First-principles data

[r2SCAN] intermetallic HfMn3Pd12 (P4/mmm): volume = 15.1 Å³ per atom
[r2SCAN] MgSn(CO3)2 (R-3): mean Bader basin volume (Mg) = 4.7 Å³, mean Bader basin volume (Sn) = 19.4 Å³, mean Bader basin volume (C) = 3.1 Å³, mean Bader basin volume (O) = 14.0 Å³
[r2SCAN] intermetallic MoNi2Pt2 (C2/m): nearest neighbours (Ni–Ni) = 2.59 Å, nearest neighbours (Mo–Ni) = 2.60 Å, nearest neighbours (Ni–Pt) = 2.60 Å
[r2SCAN] barium copper arsenide BaCu2As2 (P4/nmm): permittivity at 633 nm (ε1) = 3.3, permittivity at 633 nm (ε2) = 4.2
[r2SCAN+U] rubidium radium uranium oxide Rb2RaU2O7 (I4/mmm): electron mass (in the ab plane) = 2.7 m_e
[r2SCAN+rVV10] cesium lanthanum actinium sulfide Cs3La2AcS6 (C2/m): mean Bader charge (Cs) = 0.79 e, mean Bader charge (La) = 1.93 e, mean Bader charge (Ac) = 2.06 e, mean Bader charge (S) = -1.38 e
[r2SCAN] intermetallic CaIrIn2 (Pnma): shear modulus = 37.1 GPa, Young's modulus = 96.5 GPa, Poisson ratio = 0.30, density = 8.55 g/cm³, hydrostatic bulk modulus = 79.0 GPa, universal anisotropy index = 0.40
[r2SCAN] BaPdSi (P213): shear modulus = 26.5 GPa, Young's modulus = 70.4 GPa, Poisson ratio = 0.33, density = 6.00 g/cm³, hydrostatic bulk modulus = 67.7 GPa, universal anisotropy index = 0.12
[r2SCAN] SrCu3Au2 (P6/mmm): elastic constant (C11) = 134 GPa, elastic constant (C12) = 66.7 GPa, elastic constant (C13) = 79.1 GPa, elastic constant (C33) = 192 GPa, elastic constant (C44) = 38.0 GPa
[r2SCAN+rVV10] intermetallic SrCuBi2 (I4/mmm): states at the Fermi level per eV per atom of its element (Sr 4d) = 0.35, states at the Fermi level per eV per atom of its element (Cu 3d) = 0.18, states at the Fermi level per eV per atom of its element (Bi 6s) = 0.015, states at the Fermi level per eV per atom of its element (Bi 6p) = 0.60
[r2SCAN] intermetallic GdNiIn (P-62m): mean Bader basin volume (Gd) = 18.3 Å³, mean Bader basin volume (Ni) = 19.6 Å³, mean Bader basin volume (In) = 23.3 Å³
[r2SCAN] Mg6Ir11B6 (Pmmm): mean Bader basin volume (Mg) = 5.1 Å³, mean Bader basin volume (Ir) = 20.1 Å³, mean Bader basin volume (B) = 6.6 Å³